{"compound": "Bi1 Ga1 Sn1", "space_group": "I4mm, no. 107", "system": "+0.5% biaxial strain parallel to (100)", "method": "DFT (r2SCAN)", "density of states within about 0.2 eV of the Fermi energy [states/eV per atom]": 0.485, "mean Fermi velocity ⟨v_F⟩ [10⁵ m/s]": 11.32, "E_strained − E_unstrained [meV atom⁻¹]": 0.286, "average in-plane stress (tensile positive) [GPa]": 0.311}
{"compound": "molybdenum sesquioxide", "space_group": "R3̄c, no. 167", "system": "+2% axial strain along [112̄0] at fixed cross-section", "method": "PET-MAD-S 1.6 (machine-learned potential)", "E_strained − E_unstrained [meV atom⁻¹]": 4.563, "uniaxial stress σ (positive in tension) [GPa]": 6.819}
{"compound": "K5AgO2Se", "space_group": "P4/mmm", "system": "+1% uniaxial strain along [001]", "method": "r2SCAN+rVV10", "remark": "doubtful", "directionally averaged hole effective mass (harmonic mean) [m_e]": 2.256}
{"compound": "rubidium monouranate", "space_group": "Cmmm, no. 65", "method": "SevenNet-l3i5 (machine-learned potential)", "Hill-averaged shear modulus G_H [GPa]": 18.08, "modulus of elasticity (Hill average) [GPa]": 45.68, "Poisson's ratio (Hill)": 0.263, "longitudinal wave velocity of the polycrystalline aggregate [km s⁻¹]": 3.499, "polycrystalline shear wave velocity [km s⁻¹]": 1.984, "Θ_D (elastic) [K]": 226.4}